When Al2AsGa3P4 (space group Cm, No. 8) (+1% strain applied along the [001] axis) is calculated with PBEsol (remark: doubtful), the average electron effective mass is 0.35 m_0. We ran PBEsol on Cs2NaLaCl6 (cesium sodium lanthanum chloride) (space group P4/mmm, No. 123) (6 GPa) and found that its average electron effective mass is 1.10 m_0. We ran PBEsol on NaLaTi2O6 (sodium lanthanum titanate) (space group I-42m, No. 121) and found that its average electron effective mass is 0.70 m_0. When Ruddlesden-Popper Sr2ZrO4 (space group I4/mmm) (+1.6% biaxial strain in the (001) plane) is calculated with revTPSS (remark: doubtful), the average electron effective mass is 0.54 m_0. We ran PBEsol on Al5As4InP2 (space group Pmm2, No. 25) ((010) in-plane biaxial strain of -2.4%) and found that its average electron effective mass is 0.38 m_0. We ran PBE on Mg2N4SiSn (space group C2, No. 5) (12 GPa) and found that its average electron effective mass is 0.28 m_0. When Al2InN6Sc3 (space group Cm, No. 8) ((001) in-plane biaxial strain of +1.5%) is calculated with r2SCAN+D3(BJ), the average electron effective mass is 0.51 m_0. When LaO7ScSi2 (space group C2, No. 5) (keeping the LaLuSi2O7 lattice) is calculated with PBEsol, the average electron effective mass is 2.36 m_0. We ran WC on ordered MoSe0.25Te1.75 (space group Pm, No. 6) (remark: doubtful) and found that its average electron effective mass is 0.52 m_0. We ran LDA on B7InN8 (space group Amm2, No. 38) and found that its average electron effective mass is 0.60 m_0. We ran PBEsol on C2SiTi (space group P3m1, No. 156) and found that its average electron effective mass is 0.89 m_0. When CoAl2O4 (cobalt aluminum oxide) (space group Fd-3m, No. 227) is calculated with r2SCAN (remark: doubtful), the average electron effective mass is 3.67 m_0. We ran r2SCAN on AsMg3P (space group Cmme, No. 67) and found that its average electron effective mass is 0.30 m_0. When ordered Na0.5Li0.5Se (space group P6_3/mmc, No. 194) is calculated with PBEsol+D3(BJ), the average electron effective mass is 0.28 m_0. When ordered Sn0.0625Ge0.3125Si0.625 (space group P1, No. 1) is calculated with PBEsol (remark: doubtful), the average electron effective mass is 0.26 m_0. When Al3AsGaP3 (space group R3m, No. 160) (+3% strain applied along the [0001] axis) is calculated with LDA, the average electron effective mass is 0.33 m_0. When MgO2Sn (space group P4mm, No. 99) (4 GPa) is calculated with PBE+D3(BJ), the average electron effective mass is 0.44 m_0. We ran PBE+D3(BJ) on TiBr4 (titanium tetrabromide) (space group C2/c, No. 15) and found that its average electron effective mass is 3.58 m_0. When TaVO5 (space group P21/m) (at 4.5 GPa) is calculated with PBEsol (remark: doubtful), the average electron effective mass is 5.86 m_0. We ran LDA on Cu7InO4 (space group C2/m, No. 12) (-1% strain applied along the [001] axis) and found that its average electron effective mass is 0.23 m_0. We ran PBEsol on γ-silicon nitride ((001) in-plane biaxial strain of -1.2%) and found that its average electron effective mass is 0.38 m_0. In experiments on Si3N4 (amorphous), the electron mass is 0.5 m_e (film, approximate value). We ran PBEsol on CdMgO4Zn2 (space group P3m1, No. 156) ((0001) in-plane biaxial strain of -0.75%) and found that its average electron effective mass is 0.14 m_0. When NbO6ScSr2 (space group I4/m, No. 87) (+3% strain applied along the [100] axis) is calculated with PBEsol (remark: doubtful: the result may have an error that comes from the set-up or the analysis), the average electron effective mass is 0.75 m_0. We ran PBE on Sr2ZrHfO6 (space group P4/mbm) and found that its average electron effective mass is 0.68 m_0.